## Pt4Ge in P-1
DFT-r2SCAN results
net magnetization: 0.00 Bohr magnetons per atom

## YBeZrN3 in Cmcm, no. 63, without spin polarization
DFT-r2SCAN results
formation energy: -1.64 eV atom⁻¹

## CaNiN2 in P4/mmm, no. 123
DFT-r2SCAN results
maximum local magnetic moment: 0.57 μB
magnetic polarization J: 0.00 T
energy gain of the FM state over the most stable alternative spin configuration: -33 meV per magnetic atom

## Fr2NiFeO4 in P21/m
r²SCAN+U results
maximum local magnetic moment: 3.63 μB
magnetic polarization J: 0.00 T
energy gain of the FM state over the most stable alternative spin configuration: -398 meV per magnetic atom

## Be4SiN4 in Pmm2, no. 25
DFT-r2SCAN results
volumetric mass density: 3.00 g/cc
signed distance to the hull of all other phases (positive above): 60 meV per atom
cohesive energy of the solid: 5.57 eV atom⁻¹

## AuCAs in P-1, no. 2
r²SCAN+rVV10 results
volumetric mass density: 9.14 g/cc
signed distance to the hull of all other phases (positive above): 71 meV per atom
cohesive energy of the solid: 4.80 eV atom⁻¹
N(E_F): 0.18 per eV per atom

## Fe5Pt3 in Cmmm
DFT-PBEsol results
K_0: 212 GPa

## BiSbCl8 in P2_1/c, no. 14
DFT-HSE06 results
calculated bandgap energy: 2.70 eV

## W2CuSn in P-3m1, no. 164
DFT-r2SCAN results
net magnetization: 0.00 Bohr magnetons per atom

## AgCuRhTiO4 in C2/m, no. 12
r²SCAN+U results
remark: the magnetic order is undecided
maximum local magnetic moment: 0.41 μB
magnetic polarization J: 0.05 T
modulus of the electron spin polarization P(E_F): 2 %
energy gain of the FM state over the most stable alternative spin configuration: 0.0 meV per magnetic atom

## CrNb3Se8 in P-3m1
r²SCAN+rVV10 results
remark: the magnetic order is undecided
maximum local magnetic moment: 2.71 μB
magnetic polarization J: 0.00 T
modulus of the electron spin polarization P(E_F): 0.00 %

## IrO(AsO4) in P-1
r²SCAN+rVV10 results
formation energy: -0.92 eV atom⁻¹

## La2Ge2VN5 in P-4, no. 81
DFT-r2SCAN results
net magnetization: 0.00 Bohr magnetons per atom

## ZrTa4Mn5 in R-3m, no. 166
DFT-r2SCAN results
K_0: 231 GPa

## Cr12O17 in C2, no. 5
r²SCAN+U results
maximum local magnetic moment: 2.51 μB
magnetic polarization J: 0.00 T
energy gain of the FM state over the most stable alternative spin configuration: -65 meV per magnetic atom

## CaF2 (calcium fluoride) in Fm-3m, no. 225, (111) face
DFT-r2SCAN results
ionization energy: 8.50 eV
expt.: CaF2 (Fm-3m): ionisation energy 11.96 eV (printed as work function, Fermi energy plus half the gap)